{"formula": "HfTi2FeOs2Al6", "sg": "Imm2", "xc": "AM05", "theoretical bandgap energy [eV]": 0.33}
{"formula": "PbSn2ZnTe4", "sg": "C2/m", "xc": "DFT (r2SCAN)", "theoretical bandgap energy [eV]": 0.00}